Computed values

DFT (PBEsol) gives Ge₂NPO in Cc (+1.2% biaxial strain parallel to (001)) (remark: doubtful) a hole effective mass (harmonic mean over directions) of 1.663 m0.

DFT (PBEsol) predicts that Ba2SrTi3O9 in Amm2 (remark: doubtful) has a hole effective mass (harmonic mean over directions) of 1.176 m0.